{"formula": "Mg4Ag4BiSb3", "sg": "I4mm", "xc": "OFR2", "density of electronic states g(E) within roughly 0.4 eV on either side of the Fermi level [states/eV per atom]": 0.177}
{"formula": "ZrCuGe", "sg": "I4/mmm", "xc": "hybrid DFT (HSE06)", "density of electronic states g(E) within roughly 0.4 eV on either side of the Fermi level [states/eV per atom]": 0.253, "Hill shear modulus [GPa]": 87.69, "Hill Young's modulus EH [GPa]": 216.3, "C11 [GPa]": 235.6, "C12 [GPa]": 110.1, "C13 [GPa]": 65.25}